DFT results

compound, space group, system, method, remark, lowest principal value of the saddle's elastic dipole less the ground state's orientation average (positive if it expands the crystal) [eV], middle principal value of the saddle's elastic dipole less the ground state's orientation average (positive if it expands the crystal) [eV], highest principal value of the saddle's elastic dipole less the ground state's orientation average (positive if it expands the crystal) [eV]
MgO, Fm-3m, "migration of the He interstitial, path: the lowest for long-range travel, charge 0", DFT-HSE06, not checked against measurements, -5.7, 4.2, 11.8
Ni, Fm-3m, "vacancy-mediated Re diffusion on the Ni sublattice, path: the lowest for long-range travel", DFT-PBEsol, a rival form or path lies close; the same calculation in RPBE missed its lab check, -4.9, -1.5, 6.6
rutile SnO2, P42/mnm, "Zr migration by the vacancy mechanism, path: the lowest for long-range travel, on Sn's site, paired with a vacancy of Sn, charge -4", DFT-r2SCAN, not checked against measurements, -12.9, -8.5, 12.0
zircon (ZrSiO4), -, "migration of the Ge interstitial, path: the lowest for long-range travel along one line, charge 0", DFT-r2SCAN, a rival form or path lies close; not checked against measurements, -4.2, 1.5, 4.2
ZB InP, -, "vacancy-mediated As diffusion on the P sublattice, path: the lowest for long-range travel, charge -1", DFT-HSE06, a rival form or path lies close; the same calculation in r2SCAN missed its lab check, -5.2, 3.1, 11.4
anatase TiO2, -, "migration of the Au interstitial, path: the lowest for long-range travel, charge +1", DFT-r2SCAN, not checked against measurements, -6.2, 2.5, 17.1
fcc Au, -, "vacancy-mediated Nb diffusion on the Au sublattice, path: the lowest for long-range travel", RPBE, the same calculation in PBEsol missed its lab check, 0.8, 1.0, 7.2
cubic Y2O3, Ia-3, "Ru migration by the interstitial mechanism, path: the lowest for long-range travel, charge +2", DFT-r2SCAN, a change of spin could lower the barrier; the supercell may bias an open shell's anisotropy; a doubtful electronic state; not checked against measurements, -9.2, 2.4, 14.4
Nb, Im-3m, "V migration by the vacancy mechanism, path: the lowest for long-range travel, on Nb's site, paired with a vacancy of Nb", DFT-r2SCAN, an unconfirmed saddle; the same calculation in PBEsol missed its lab check, -4.0, 4.7, 4.7
CaF2, Fm-3m, "vacancy-mediated Ti diffusion on the Ca sublattice, path: the lowest for long-range travel, charge 0", DFT-r2SCAN, a rival form or path lies close; not checked against measurements, -3.9, 4.3, 11.9
zinc-blende ZnS, F-43m, "Mn migration by the interstitial mechanism, path: the lowest for long-range travel, charge +2", DFT-r2SCAN, not checked against measurements, -1.6, 2.0, 2.0
sinoite (Si2N2O), -, "migration of the vanadium interstitial, path: the lowest for long-range travel along one line, charge +2", DFT-HSE06, a rival form or path lies close; the supercell may bias an open shell's anisotropy; not checked against measurements, 2.0, 4.2, 10.8